Computed values

Formula; Symmetry; System; Functional; Remark; Result
orthorhombic Ba3S4SnTe; Cmcm, no. 63; holes; HSE06+SOC; -; "S (600 K, doping 1e+18 cm⁻³) 706 μV/K; S (600 K, doping 1e+19 cm⁻³) 508 μV/K; S (600 K, doping 1e+20 cm⁻³) 314 μV/K; S (600 K, doping 1e+21 cm⁻³) 130 μV/K"
monoclinic AsBaO6V; P2_1/c, no. 14; holes; r²SCAN+SOC; -; "S (600 K, doping 1e+18 cm⁻³) 763 μV/K; S (600 K, doping 1e+19 cm⁻³) 564 μV/K; S (600 K, doping 1e+20 cm⁻³) 366 μV/K; S (600 K, doping 1e+21 cm⁻³) 167 μV/K"
orthorhombic ScSe3Sn; Cmc2_1, no. 36; holes; r²SCAN+SOC; The undoped crystal's own electrons and holes change the coefficient by 10 μV/K or more up to 10²¹ per cm³ at 300 K, up to 10²¹ at 600 K and up to 10²¹ at 900 K, and the second set's often at heavier doping and lower temperature too. Those values, of which some even have their sign reversed, hang on the overlap, and on giving electrons and holes the same relaxation time. r2SCAN can close a real gap. HSE06 gives these bands no gap; "S (600 K, doping 1e+18 cm⁻³) 2 μV/K; S (600 K, doping 1e+19 cm⁻³) 2 μV/K; S (600 K, doping 1e+20 cm⁻³) 2 μV/K; S (600 K, doping 1e+21 cm⁻³) -2 μV/K"
orthorhombic AgInSSe; I2_12_12_1, no. 24; electrons; HSE06+SOC; -; "S (600 K, doping 1e+18 cm⁻³) -331 μV/K; S (600 K, doping 1e+19 cm⁻³) -152 μV/K; S (600 K, doping 1e+20 cm⁻³) -48 μV/K"
tetragonal GeS4Si; I-4, no. 82; electrons; HSE06+SOC; -; "S (600 K, doping 1e+18 cm⁻³) -599 μV/K; S (600 K, doping 1e+19 cm⁻³) -402 μV/K; S (600 K, doping 1e+20 cm⁻³) -213 μV/K; S (600 K, doping 1e+21 cm⁻³) -83 μV/K"
α-CdP2; -; electrons; r²SCAN+SOC; -; "S (600 K, doping 1e+18 cm⁻³) -636 μV/K; S (600 K, doping 1e+19 cm⁻³) -438 μV/K; S (600 K, doping 1e+20 cm⁻³) -247 μV/K; S (600 K, doping 1e+21 cm⁻³) -84 μV/K"
zeolite Li-ABW (LiAlSiO4·H2O); -; holes; r²SCAN+SOC; The holes are so heavy that they may hop rather than move in bands, which the calculation assumes; "S (600 K, doping 1e+18 cm⁻³) 821 μV/K; S (600 K, doping 1e+19 cm⁻³) 623 μV/K; S (600 K, doping 1e+20 cm⁻³) 424 μV/K; S (600 K, doping 1e+21 cm⁻³) 226 μV/K"
Ba2Si5N8; Pmn21; electrons; HSE06+SOC; -; "S (600 K, doping 1e+18 cm⁻³) -660 μV/K; S (600 K, doping 1e+19 cm⁻³) -462 μV/K; S (600 K, doping 1e+20 cm⁻³) -265 μV/K; S (600 K, doping 1e+21 cm⁻³) -91 μV/K"
orthorhombic Bi2S2Se; Immm, no. 71; holes; HSE06+SOC; -; "S (600 K, doping 1e+18 cm⁻³) 324 μV/K; S (600 K, doping 1e+19 cm⁻³) 343 μV/K; S (600 K, doping 1e+20 cm⁻³) 187 μV/K; S (600 K, doping 1e+21 cm⁻³) 70 μV/K"
monoclinic FKO2Se; P2_1/m, no. 11; electrons; HSE06+SOC; -; "S (600 K, doping 1e+18 cm⁻³) -732 μV/K; S (600 K, doping 1e+19 cm⁻³) -533 μV/K; S (600 K, doping 1e+20 cm⁻³) -336 μV/K; S (600 K, doping 1e+21 cm⁻³) -152 μV/K"
tetragonal HfNi4Sb4Ti2; I-42m, no. 121; electrons; r²SCAN+SOC; The undoped crystal's own electrons and holes change the coefficient by 10 μV/K or more up to 10¹⁸ per cm³ at 600 K and up to 10¹⁹ at 900 K, and the second set's often at heavier doping and lower temperature too. Those values hang on the gap, and on giving electrons and holes the same relaxation time. HSE06 gives these bands a gap of 0.88 eV; "S (600 K, doping 1e+18 cm⁻³) -618 μV/K; S (600 K, doping 1e+19 cm⁻³) -492 μV/K; S (600 K, doping 1e+20 cm⁻³) -298 μV/K; S (600 K, doping 1e+21 cm⁻³) -124 μV/K"
monoclinic La2MgO6Sn; P2_1/c, no. 14; electrons; HSE06+SOC; -; "S (600 K, doping 1e+18 cm⁻³) -504 μV/K; S (600 K, doping 1e+19 cm⁻³) -309 μV/K; S (600 K, doping 1e+20 cm⁻³) -129 μV/K"
K2Na(NH2)3; P42/m; holes; HSE06+SOC; The holes are so heavy that they may hop rather than move in bands, which the calculation assumes; "S (600 K, doping 1e+18 cm⁻³) 796 μV/K; S (600 K, doping 1e+19 cm⁻³) 598 μV/K; S (600 K, doping 1e+20 cm⁻³) 400 μV/K; S (600 K, doping 1e+21 cm⁻³) 205 μV/K"
hexagonal O11SrTa4; P6_322, no. 182; holes; HSE06+SOC; -; "S (600 K, doping 1e+18 cm⁻³) 714 μV/K; S (600 K, doping 1e+19 cm⁻³) 516 μV/K; S (600 K, doping 1e+20 cm⁻³) 325 μV/K; S (600 K, doping 1e+21 cm⁻³) 167 μV/K"
rhombohedral Ga3O7V; R3m, no. 160; holes; HSE06+SOC; -; "S (600 K, doping 1e+18 cm⁻³) 776 μV/K; S (600 K, doping 1e+19 cm⁻³) 578 μV/K; S (600 K, doping 1e+20 cm⁻³) 380 μV/K; S (600 K, doping 1e+21 cm⁻³) 191 μV/K"
orthorhombic FSSr; Cmce, no. 64; holes; HSE06+SOC; -; "S (600 K, doping 1e+18 cm⁻³) 609 μV/K; S (600 K, doping 1e+19 cm⁻³) 411 μV/K; S (600 K, doping 1e+20 cm⁻³) 213 μV/K; S (600 K, doping 1e+21 cm⁻³) 45 μV/K"